DFT results

According to MS-B86bl, cubic AlNiCoNb in F-43m, no. 216 has a density of states within about 0.4 eV of the Fermi energy of 0.676 states/eV per atom and a spin polarization ratio near the Fermi energy of -42.43 %.
At the SevenNet-0 (machine-learned potential) level, MnFeCo2Ni in Fmm2 (+2.4% biaxial strain in the (001) plane) (remark: doubtful: it relaxed to a cell whose proportions differ from the given one's by over 8%) shows an energy relative to the unstrained structure of 17.75 meV atom⁻¹ and an avg. in-plane stress (+ = tension) of 9.019 GPa.
According to vdW-DF-cx, monoclinic Zn3Ni2Nb2 in C2/m, no. 12 (remark: doubtful: it includes the strain energy of another functional's geometry) has a ΔH_f of -0.17 eV atom⁻¹.
At the r2SCAN level, tetragonal GaPt2Fe in I4/mmm, no. 139 shows a density of states within about 0.2 eV of the Fermi energy of 0.344 states/eV per atom, a mean Fermi speed of 6.252 10⁵ m/s, a spin polarization ratio near the Fermi energy of -39.18 % and a largest atomic spin magnetic moment of 3.120 Bohr magnetons.
At the PET-MAD-S 1.6 (machine-learned potential) level, trigonal Ga2Zn2YCa in P-3m1, no. 164 shows a volume of 20.9 Å3/atom.
According to PBEsol, GaTa2C MAX phase (16 GPa) has a density of states within about 0.2 eV of the Fermi energy of 0.339 states/eV per atom.
At the SevenNet-l3i5 (machine-learned potential) level, rhombohedral LiSr2O2I in R-3m, no. 166 shows a G_Hill of 18.56 GPa, an E_VRH of 48.72 GPa, an elastic constant C11 of 76.40 GPa, an elastic constant C12 of 32.88 GPa, an elastic constant C13 of 21.81 GPa and an elastic constant C33 of 83.77 GPa.
According to r2SCAN, tetragonal NiCu3Ti12 in I4/mmm, no. 139 (ε_[110] = -1%, uniaxial) has a lattice parameter a of 5.766 Å, a unit cell dimension c of 14.94 Å, a volumetric mass density of 5.510 g cm⁻³, a mean nearest-neighbour distance of 2.702 Å, a shortest Ni–neighbor distance in the first coordination shell of 2.639 Å and a maximum first-shell Ni–neighbour separation r_max of 2.883 Å.
At the r2SCAN level, rhombohedral ZnPdCo2Sc4 in R-3m, no. 166 (ferromagnetically ordered) shows a calculated band gap of 0.00 eV.
At the r2SCAN level, Hf5Te4 in I4/m shows a lattice parameter a of 10.71 Å, a unit cell dimension c of 3.795 Å, a volumetric mass density of 10.70 g cm⁻³ and a mean nearest-neighbour distance of 2.926 Å.
At the EAM (force field) level, orthorhombic Ni14CoFe in Amm2, no. 38 shows a lowest Γ-point phonon frequency excluding acoustic modes (imaginary reported as negative) of 92.84 1/cm.
According to GW (G0W0 from HSE06), rhombohedral ordered Cd0.5Zn0.5Se0.5Te0.5 in R3m, no. 160 has a calculated minimum direct band gap of 1.149 eV.